Task: estimate the PBEsol result for GaGdMg (P-62m) (remark: doubtful).
Answer: density of states within about 0.2 eV of the Fermi level 0.260 states/eV per atom and spin polarisation near the Fermi level 5.84 %

Q: What does PBE give for CuAuSb2 (P-3m1)?
A: The density of states within about 0.2 eV of the Fermi level is 0.438 states/eV per atom and the mean Fermi velocity is 7.974 10⁵ m/s.

Task: estimate the PBEsol+SOC result for the (110) surface of CdO (Fm-3m) (6.6 Å film).
Answer: density of states within about 0.2 eV of the Fermi level 0.206 states/eV per atom

Task: estimate the PBEsol result for Cu3Ni2(001) surface (Immm) (thickness t = 19.0 Å).
Answer: density of states within about 0.2 eV of the Fermi level 1.047 states/eV per atom and largest spin moment on one atom 0.437 μB

Q: What does LDA give for NiFeB2(010) surface (Pmn21) (thickness t = 15.2 Å) (remark: doubtful)?
A: The density of states within about 0.2 eV of the Fermi level is 0.518 states/eV per atom.

Q: What does PBEsol give for Nb3V2N5 (Amm2)?
A: The density of states within about 0.2 eV of the Fermi level is 0.148 states/eV per atom.

Q: What does LDA give for CrCuSe2(11-20) surface (R3m) (thickness t = 3.6 Å)?
A: The density of states within about 0.2 eV of the Fermi level is 0.438 states/eV per atom and the largest spin moment on one atom is 2.826 μB.

Q: What does PBE give for TiWTa4C6(010) surface (C2/m) (thickness t = 4.7 Å)?
A: The density of states within about 0.2 eV of the Fermi level is 0.668 states/eV per atom.

Task: estimate the rev-vdW-DF2 result for delta′-Ti2N.
Answer: density of states within about 0.2 eV of the Fermi level 0.425 states/eV per atom

Q: What does PBE+D3(BJ) give for a sheet of NbSe2 (P63/mmc) (4 layers)?
A: The density of states within about 0.2 eV of the Fermi level is 0.867 states/eV per atom.

Q: What does LDA give for TaHfN2(11-20) surface (P-6m2) (thickness t = 9.0 Å)?
A: The density of states within about 0.2 eV of the Fermi level is 0.482 states/eV per atom.

Q: What does PBE give for a (10-10)-oriented film of PdTe2 (roughly 10 Å in thickness, outermost Te sites occupied by Se)?
A: The density of states within about 0.2 eV of the Fermi level is 0.315 states/eV per atom.

Task: estimate the vdW-DF-cx result for MoWGeSi3(010) surface (Amm2) (thickness t = 9.1 Å).
Answer: density of states within about 0.2 eV of the Fermi level 0.480 states/eV per atom

Q: What does LDA give for 4H-Ag(0001) surface (P63/mmc) (thickness t = 16.3 Å) (remark: doubtful: the k-mesh, or the interpolation on it, may be too coarse)?
A: The density of states within about 0.2 eV of the Fermi level is 0.292 states/eV per atom.

Q: What does WC give for the (110) surface of PdAsSe (P213) (8.6 Å film)?
A: The density of states within about 0.2 eV of the Fermi level is 0.427 states/eV per atom.

Task: estimate the PW91 result for AlNi(001) surface (Pmmn) (thickness t = 20.4 Å).
Answer: density of states within about 0.2 eV of the Fermi level 0.578 states/eV per atom

Q: What does r²SCAN give for ordered Sn1.5Ge0.5C(11-20) surface (P3m1) (thickness t = 5.7 Å)?
A: The density of states within about 0.2 eV of the Fermi level is 0.296 states/eV per atom.

Q: What does r²SCAN give for FeSi-type AlPt(001) surface (thickness t = 9.7 Å)?
A: The density of states within about 0.2 eV of the Fermi level is 0.302 states/eV per atom.

Task: estimate the PBEsol result for Cu2SrSb2(100) surface (P4/nmm) (thickness t = 11.3 Å).
Answer: density of states within about 0.2 eV of the Fermi level 0.299 states/eV per atom

Task: estimate the PBE result for tetragonal CsO2(001) surface (thickness t = 17.9 Å).
Answer: density of states within about 0.2 eV of the Fermi level 2.303 states/eV per atom

Q: What does rVV10 give for AlCu2Co2 (Imm2)?
A: The density of states within about 0.2 eV of the Fermi level is 0.662 states/eV per atom, the spin polarisation near the Fermi level is -37.57 % and the largest spin moment on one atom is 1.461 μB.

Task: estimate the r²SCAN result for Te (Cmmm).
Answer: density of states within about 0.2 eV of the Fermi level 0.520 states/eV per atom and mean Fermi velocity 16.54 10⁵ m/s

Task: estimate the PBE result for the (10-10) surface of NiPt (R-3m) (4.7 Å film).
Answer: density of states within about 0.2 eV of the Fermi level 1.577 states/eV per atom, spin polarisation near the Fermi level -55.60 % and largest spin moment on one atom 0.934 μB

Q: What does r²SCAN give for hexagonal close-packed Zr(11-20) surface (thickness t = 6.5 Å) (remark: doubtful)?
A: The density of states within about 0.2 eV of the Fermi level is 1.012 states/eV per atom.